At the DD-PBE0 on HSE06 geometries level, a substitutional B impurity at the Ga site paired with a substitutional Fe impurity at the Ga site (B$_{\mathrm{Ga}}$–Fe$_{\mathrm{Ga}}$) in α-GaN (charge +1, spin 3, about C1 symmetry, nucleus: Ga with 4 N at 1.93 to 1.95 Å, 3.16 Å from the atom with the most spin) (remark: a state with opposed spins is lower; not HSE06's ground state; the isotropic part lacks core polarization) shows a gallium-69 contact hyperfine constant of -9.94 MHz and an anisotropic part (A∥ − a$_{iso}$)/2 of the ⁶⁹Ga hyperfine interaction of 0.91 MHz.